DFT results

formula  system  functional  remark  ground-state defect charge q for εF at the valence-band maximum of In2O3 (bixbyite) [e]  most stable charge state for EF at the bixbyite In2O3 CBM [e]
O vacancy with added NH near the interface of amorphous Al2O3 on bixbyite In2O3(001)  site in bixbyite In2O3, depth 0.0 Å, origin at interface 1  HSE06  one site in one model; shallow levels aren't counted  2  0.00